Simulation summary

## Bi2FeAlO6 in R3
LDA results
remark: not the ground state
average electron effective mass: 3.24 m_e

## Sr2ZrTiO6 in P4/mbm
PBEsol results
average electron effective mass: 0.64 m_e

## TiSi3O8 in Cmmm
PBEsol results
remark: doubtful
average electron effective mass: 1.83 m_e

## Y3Si6N11 in P4bm
mBJ results
average electron effective mass: 2.15 m_e

## WMo3Se2Te6 in P3m1, -1.5% uniaxial deformation along [1-100]
rev-vdW-DF2 results
remark: doubtful
average electron effective mass: 0.51 m_e

## LaYAl2O6 in Imm2, strained +5.4% in shear between [001] and [100]
PBEsol results
average electron effective mass: 0.86 m_e

## Ga2Al4As3Sb3 in Cm
mBJ results
average electron effective mass: 0.15 m_e

## ScAlO3 in R3c
PBEsol results
remark: doubtful
average electron effective mass: 2.71 m_e

## zinc-blende CdTe in F-43m
PBE results
average electron effective mass: 0.05 m_e
experimental value: electron mass = 0.11 m_e (zincblende, 300 K)

## Ga2SeS in P-6m2, -1% uniaxial deformation along [1-100]
revPBE+D3(BJ) results
average electron effective mass: 0.18 m_e

## TlSe-type TlInTe2
LDA results
average electron effective mass: 0.16 m_e

## Li2Sr6SbAsO12 in R-3, (11-20)-plane biaxial strain: -1.6%
r²SCAN results
average electron effective mass: 0.46 m_e